Computed values

BiGa$_{15}$As$_{16}$ [I$\bar{4}$3m] was studied in DFT (r2SCAN), where its calculated band gap equals 0.1 eV.
Al$_3$MoZr$_2$ [R$\bar{3}$m] was studied in DFT (r2SCAN), where its volume equals 18 Å³/atom.
TiAg$_2$S$_3$ [Cmce] was studied in evGW0, where its calculated band gap equals 1.1 eV.
Within the study of doping limits (r²SCAN, against HSE06's band edges), zinc blende aluminum monophosphide is found to have a p-type doping limit above the valence-band top of -0.06 eV, a n-type doping limit below the conduction-band bottom of -1.05 eV and a higher doping limit of -0.06 eV.